Simulation summary

ScPd2Al3 in P6/mmm was studied in PBEsol, where its bulk modulus equals 127 GPa. Rb$_{2}$TiWN$_{4}$ in I-4, No. 82 was studied in HSE06 (remark: doubtful: the cell is unstable against strain in DFT), where its bulk modulus equals 57 GPa. Cs$_{2}$SeS$_{2}$ in Cmc2$_{1}$, No. 36 was studied in SevenNet-0 (machine-learned potential), where its bulk modulus equals 9 GPa. Al$_{2}$CuAgO$_{4}$ in P-6m2, No. 187 was studied in HSE06, where its bulk modulus equals 177 GPa. Within SevenNet-0 (machine-learned potential), Sc$_{4}$Ir$_{3}$ in R-3m, No. 166 is found to have a bulk modulus of 120 GPa. Within SevenNet-l3i5 (machine-learned potential), TaPtSi in P-62m, No. 189 is found to have a bulk modulus of 229 GPa. In$_{4}$SiC$_{4}$ in P6$_{3}$mc, No. 186 was studied in PBEsol, where its bulk modulus equals 114 GPa. CdPt2Al in P4/mmm (on the lattice of MgPt2Al) was studied in PBEsol, where its bulk modulus equals 221 GPa. Within PBEsol, CaAuZn$_{2}$Ga in I4mm, No. 107 (on the lattice of SrAuZn2Ga) is found to have a bulk modulus of 54 GPa. Within MACE-MPA-0 (machine-learned potential), Cu$_{2}$AlIn$_{5}$P$_{4}$S$_{4}$ in I-42m, No. 121 is found to have a bulk modulus of 68 GPa. GdY$_{2}$Zn$_{6}$Al$_{6}$ in Fmmm, No. 69 was studied in PET-OMat-S (machine-learned potential), where its bulk modulus equals 78 GPa. W4AuGeC2 in P-6m2 (on the lattice of Cr4AuGeC2) was studied in PBEsol, where its bulk modulus equals 482 GPa. Within HSE06, Rh$_{5}$Pt in Cmmm, No. 65 is found to have a bulk modulus of 290 GPa. Within PBEsol, Pt$_{3}$PdCo$_{4}$ in P4mm, No. 99 is found to have a bulk modulus of 245 GPa. Cu$_{2}$In$_{3}$Sn$_{2}$ in C2/m, No. 12 was studied in PBEsol, where its bulk modulus equals 64 GPa. Within r²SCAN, B$_{2}$PAs in I-42d, No. 122 is found to have a bulk modulus of 156 GPa. Within PET-MAD-S 1.6 (machine-learned potential), TaNb$_{2}$VN$_{4}$ in Pmm2, No. 25 is found to have a bulk modulus of 299 GPa. Within PBEsol, PbMgSn$_{2}$Se$_{4}$ in Cmmm, No. 65 is found to have a bulk modulus of 57 GPa. CaIn$_{2}$Se$_{4}$ in P-42m, No. 111 was studied in PET-OMat-S (machine-learned potential), where its bulk modulus equals 25 GPa. Ti$_{2}$Mo$_{5}$ in C2/m, No. 12 was studied in EAM (force field), where its bulk modulus equals 204 GPa. Within EAM (force field), Fe3Pt2PdNi6 in Pmm2 is found to have a bulk modulus of 177 GPa. Ti3NbN in Pm-3m (on the lattice of Hf3NbN) was studied in PBEsol, where its bulk modulus equals 77 GPa. NbAlHfN3 in P3m1 was studied in PET-OMat-S (machine-learned potential), where its bulk modulus equals 249 GPa. ScNi2 in Fd-3m was studied in optPBE-vdW, where its bulk modulus equals 139 GPa. Within PBEsol, TiSn$_{2}$ in Fddd, No. 70 (on the lattice of MoSn2) is found to have a bulk modulus of 108 GPa. Rb2CdGeTe4 in I-42m was studied in PBEsol, where its bulk modulus equals 18 GPa. ZrRuCoGa in F-43m, No. 216 was studied in r²SCAN, where its bulk modulus equals 197 GPa. CdGaAsSe in R3m, No. 160 (on the lattice of CdGaSbSe) was studied in PET-OMat-S (machine-learned potential), where its bulk modulus equals 27 GPa. Within PBEsol, MgAg$_{2}$ZrSe$_{4}$ in I-4, No. 82 is found to have a bulk modulus of 53 GPa. Within r²SCAN, AgIn$_{3}$P$_{2}$Te$_{2}$ in P-4m2, No. 115 is found to have a bulk modulus of 53 GPa. AgInSTe in R3m was studied in HSE06, where its bulk modulus equals 46 GPa. Rb$_{2}$K$_{2}$AgAuAs$_{2}$ in Pm, No. 6 was studied in PET-MAD-S 1.6 (machine-learned potential), where its bulk modulus equals 21 GPa.